* HCHO* → HCO* + H* on Ru(0001) with 1.3 2,3-dimethylbutadiene molecules per nm² preadsorbed, 1.59 nm² cell, dmbd: 2,3-dimethylbutadiene: harmonic transition-state theory on r2SCAN+rVV10//rev-vdW-DF2 (remark: the same calculation in rev-vdW-DF2 missed its lab check on clean surfaces' barriers; any barrier to entering the layer is left out) log10 of the reaction probability per collision from the gas (300 °C, if the layer doesn't block it) 0.0
* Si on Hf's site near the interface of monoclinic HfO2(001) on amorphous SiO2, site bonded to 7 O atoms, 5.8 Å on the monoclinic HfO$_{2}$ side of interface 1: DFT-HSE06 (remark: one site in one model; this method missed its lab check; includes rebonding) vertical level above valence band of monoclinic HfO2 (charge -1 to 0) 2.48 eV, relaxation energy after the vertical transition (charge -1 to 0) 2.45 eV, mass-weighted displacement ΔQ between the charge states (0/-1) 5.8 amu^½ Å
* V_Ge near the SiO$_{2}$/Si$_{0.75}$Ge$_{0.25}$(001) interface with Si$_{0.75}$Ge$_{0.25}$ coherently strained to Si, in the Si$_{0.75}$Ge$_{0.25}$, 6.1 Å away from interface 2, site bonded to 1 germanium and 3 silicon atoms: DFT-r2SCAN (remark: one site in one model; shallow levels aren't counted; a nearby site is lower; a lower state of another sort isn't counted) stable charge with the Fermi level at the VBM of Si0.75Ge0.25 0.00 e, stable charge with the Fermi level at the CBM of Si0.75Ge0.25 -1 e
* clean Ir(111), band of the symmetric Ir-Al stretch of Al bonded to two C and three Ir (one mode per cell) at the reacting site before the step Cl* + AlMe2* → AlMe2Cl (earlier: AlMe2Cl monomer dissociates at its bond to Cl), supercell cross-section 1.0 nm²: r2SCAN+rVV10 (remark: such values missed their lab check in r2SCAN+rVV10) harmonic wavenumber 307 cm-1, harmonic wavenumber with D in place of H 291 cm-1
* bare La$_{2}$O$_{3}$(0001) in its hexagonal polymorph, ordered monolayer of the thiol C18H38S (R-SH → RS* + H*, R = octadecyl, H* on a surface anion), packing density 3.74 molecules/nm², 2 per supercell: optB88-vdW on rev-vdW-DF2 geometries (remark: this kind of calculation missed its lab check; such changes were mostly too negative; includes a rearrangement of the surface) change in work function on coating (the step in the vacuum level, with no band bending) -0.44 eV
* CaO (Fm-3m), in shear on (110) along [1-10], other stresses relaxed: DFT-r2SCAN (remark: past the first instability in r2SCAN) shortest Ca-O distance (among the unstrained crystal's neighbours, at the highest stress) 2.24 Å, longest Ca-O distance (among the unstrained crystal's neighbours, at the highest stress) 2.82 Å
* (Nd, Al) co-substituted perovskite BaTiO$_{3}$ (4 Nd on Ba sites and 4 Al on Ti sites per 8 formula units), SQS (one configuration), zero-stress relaxation, space group Cc: DFT-PBEsol (remark: not checked against measurements) lowest zone-center optical phonon (40-atom cell, no LO-TO splitting) 60 cm-1, highest zone-center optical phonon (40-atom cell, no LO-TO splitting) 795 cm-1
* reaction HfCp2Cl2* + H* → HfCp2Cl* + HCl* on Hf/N-terminated HfN(100): harmonic transition-state theory on RPBE//rev-vdW-DF2 (remark: only an estimate, as no saddle converged; a reactant or product has no intact minimum) log10 of the forward rate constant in s⁻¹ (200 °C, per site at unit coverages) -15.7, log10 of the forward rate constant in s⁻¹ (300 °C, per site at unit coverages) -10.8, log10 of the forward rate constant in s⁻¹ (400 °C, per site at unit coverages) -7.4
* SiH$_{2}$I$_{2}$(ads) → SiH$_{2}$I(ads) + I(ads) on Ti$_{5}$Si$_{3}$(0001) with mixed Si/Ti termination: harmonic transition-state theory on optB88-vdW//rev-vdW-DF2 (remark: the same calculation in rev-vdW-DF2 missed its lab check on barriers; the program warned about an electronic state; it probably has a faster way to split) log10 of the backward rate constant in s⁻¹ (300 °C, per site at unit coverages) -4.7, log10 of the reaction probability per collision from the gas (300 °C) 0.0
* (Sc, F) co-substituted perovskite BaZrO$_{3}$ (1 Sc on Zr sites and 1 F on O sites per 8 formula units), most stable of the arrangements considered, mechanically free, symmetry Pm, pseudocubic a, b, c from shortest to longest: r2SCAN+rVV10 (remark: this method missed its lab check; the cell is polar, so this may be a frozen ferroelectric's response; its symmetry isn't settled) soft-mode frequency along a 115 cm-1, soft-mode frequency along b 117 cm-1, soft-mode frequency along c 109 cm-1, soft-mode share of the ionic permittivity along a 0.38, soft-mode share of the ionic permittivity along b 0.37, soft-mode share of the ionic permittivity along c 0.48
* solid C10H20ClN2Sb (SMILES CC(C)(C)[N]1C=C[N](C(C)(C)C)[Sb]1[Cl]), molecular crystal, space group Pbca, Z = 8: rev-vdW-DF2 (remark: this method missed its lab check on differences between like compounds; probably too high, as the crystal has no thermal expansion or disorder; the crystal's bond lengths may be wrong, to judge by measurements) sublimation entropy at 298 K and 1 bar 213 J/(mol K)
* Sn_6/1T-HfS$_{2}$ (monolayer), no chemical reaction with the support: HSE06+D3(BJ)//r2SCAN+rVV10 (remark: the same calculation in r2SCAN+rVV10 missed its lab check; the program warned about an electronic state) energy of the heaped or upright form less the flat-lying form -0.39 eV
* m-zirconium dioxide, pair made of Ge on the Zr site and C on the O site, charge +1, spin 1/2, on the O site with 4 Zr at a mean 2.21 Å, about C1 symmetry, nucleus: Zr with 7 O at 2.02 to 2.33 Å, 3.24 Å from the atom with the most spin: r2SCAN on HSE06 geometries (remark: this charge is never the stable one; the isotropic part is numerically unsure by about 3 MHz; the isotropic part lacks core polarization; in a test radical the isotropic part was over 25% off the all-electron value) isotropic ⁹¹Zr hyperfine coupling a -7.87 MHz
* gas-phase reaction ZrCl3(OPh) → ZrCl3 + OPh: a collision-limit estimate on PBE0-D3(BJ) (remark: not checked against measurements) log10 of an upper bound on the high-pressure rate constant in s⁻¹ (200 °C) -25.4, log10 of an upper bound on the high-pressure rate constant in s⁻¹ (300 °C) -17.6, log10 of an upper bound on the high-pressure rate constant in s⁻¹ (400 °C) -12.2
* gas-phase dissociative electron attachment e⁻ + WHEt5 → WHEt4⁻ (rearranged) + C2H5: r2SCAN-D4//ωB97X-D3(BJ) (remark: not checked against measurements; a ground state's spin is unsure) thermochemical threshold energy at 0 K 0.88 eV
* amorphous In-Ga-Zn oxide (In:Ga:Zn = 1:1:2), O atom (neighbours Ga at 1.86 Å (which has 4 O), Zn at 1.91 Å (4 O), In at 2.03 Å (5 O); 2.88 Å from the defect) at an O vacancy holding one H (charge -1; as H on metal; the missing O was bonded to 1 In, 1 Ga and 2 Zn; nearest metals In at 1.6 Å, Ga at 1.6 Å, Zn at 2.5 Å, Ga at 2.9 Å and Zn at 2.9 Å): r2SCAN ΔSCF (remark: not checked against measurements; a learned potential made the glass; metals trap two of the electrons, and in HSE06 such forms are almost never as stable as charge +1; without the cell's charged background, about 0.2 eV higher per unit of positive charge) core-level O 1s binding-energy shift (relative to its element's mean in the defect-free film) -0.27 eV